DFT results

Task: estimate the DFT-PBEsol result for orthorhombic ordered LaP$_{0.75}$Sb$_{0.25}$ (space group Cmmm) (in the Y$_4$P$_3$Sb lattice).
Answer: density of states within about 0.2 eV of the Fermi energy 0.176 states/eV per atom

Task: estimate the BLYP result for cubic Sr (space group Im-3m).
Answer: density of states within about 0.2 eV of the Fermi energy 0.832 states/eV per atom and Fermi-surface average of v$_F$ 3.244 10⁵ m/s

Q: What does WC give for Ti3Au (space group P4/mmm)?
A: The density of states within about 0.2 eV of the Fermi energy is 1.037 states/eV per atom and the Fermi-surface average of v$_F$ is 2.004 10⁵ m/s.

Task: estimate the mBEEF result for tetragonal Al$_4$Si (space group I4/m).
Answer: density of states within about 0.2 eV of the Fermi energy 0.374 states/eV per atom

Q: What does LAK give for hexagonal ZrO?
A: The density of states within about 0.2 eV of the Fermi energy is 0.021 states/eV per atom.

Q: What does DFT-r2SCAN give for IrRhCuGa (space group F-43m)?
A: The density of states within about 0.2 eV of the Fermi energy is 0.889 states/eV per atom and the Fermi-surface average of v$_F$ is 3.971 10⁵ m/s.

Task: estimate the v2-sregTM result for tetragonal Zr$_2$Ga (space group I4/mcm).
Answer: density of states within about 0.2 eV of the Fermi energy 0.996 states/eV per atom

Q: What does r²SCAN+D3(BJ) give for tetragonal BaCaSr$_4$In$_2$O$_2$ (space group I4/mmm) (+1.12% shear, axes [001] and [100])?
A: The density of states within about 0.2 eV of the Fermi energy is 0.735 states/eV per atom, the strain energy is 0.386 meV per atom and the shearing stress (τ) is 0.403 GPa.

Task: estimate the optB86b-vdW result for hexagonal MoAs (space group P-6m2) (under uniaxial strain of -3% in the [0001] direction).
Answer: density of states within about 0.2 eV of the Fermi energy 0.526 states/eV per atom, Fermi-surface average of v$_F$ 4.820 10⁵ m/s, free-carrier plasma energy averaged over all directions 4.782 eV, intraband plasma energy for polarisation parallel to the basal plane 4.592 eV, c-axis Drude plasma frequency 5.139 eV and directionally averaged resistivity–mean free path product 12.12 10⁻¹⁶ Ω m²

Task: estimate the DFT (LDA) result for tetragonal Cu$_3$AuZn$_4$ (space group P4/mmm).
Answer: density of states within about 0.2 eV of the Fermi energy 0.238 states/eV per atom

Task: estimate the r²SCAN+D3(BJ)+SOC result for orthorhombic HfTaTi$_2$N$_4$ (space group Pmm2) (in the HfZrTi$_2$N$_4$ lattice).
Answer: density of states within about 0.2 eV of the Fermi energy 0.403 states/eV per atom

Task: estimate the DFT-PBEsol result for ScPt2Ag (space group I4/mmm).
Answer: density of states within about 0.2 eV of the Fermi energy 0.351 states/eV per atom, Fermi-surface average of v$_F$ 6.108 10⁵ m/s, G$_H$ 74.80 GPa, Young's modulus E in the Hill approximation 197.1 GPa, C11 243.8 GPa and C12 133.1 GPa